Computed values

compound; space group; functional; result
Sr3Ir2C; C2/c; r2SCAN; "Ir–C nearest-neighbor distance 1.89 Å; Sr–C nearest-neighbor distance 2.84 Å"
La4Sn2N; I4/mmm; r2SCAN; "La–N nearest-neighbor distance 2.50 Å; La–Sn nearest-neighbor distance 3.30 Å"
TaNb6Ru; I4/mmm; r2SCAN; "smallest niobium–niobium separation d_min 2.81 Å; Nb–Ru nearest-neighbor distance 2.81 Å; Ta–Nb nearest-neighbor distance 2.81 Å"
Na6ZnSi2; C2/m; r2SCAN; "Zn–Si nearest-neighbor distance 2.34 Å; Na–Si nearest-neighbor distance 2.99 Å; Na–Zn nearest-neighbor distance 3.00 Å"
DyCo(CN)6·4H2O; Cmcm; r2SCAN+rVV10; "O–H nearest-neighbor distance 0.97 Å; C–N nearest-neighbor distance 1.16 Å; Co–C nearest-neighbor distance 1.86 Å; Dy–O nearest-neighbor distance 2.31 Å"
Na7NbP4; Pmn21; r2SCAN; "Nb–P nearest-neighbor distance 2.39 Å; Na–P nearest-neighbor distance 2.79 Å"
ZrAgInGa; Pmmm; r2SCAN; "Ag–In nearest-neighbor distance 2.93 Å; Zr–Ga nearest-neighbor distance 2.93 Å"
NaPr2(SO4)2F3; C2/c; r2SCAN; "S–O nearest-neighbor distance 1.47 Å; Na–F nearest-neighbor distance 2.31 Å; Pr–F nearest-neighbor distance 2.36 Å"